Calculated properties

With PET-OMat-S (machine-learned potential), we obtain for trigonal Pt<sub>4</sub>Se<sub>4</sub>Te<sub>3</sub>S (P3m1) (remark: doubtful: it includes the strain energy of another functional's geometry) an energy of mixing from PtSeTe and PtSeS in the P3m1 structure of 10.07 meV/atom.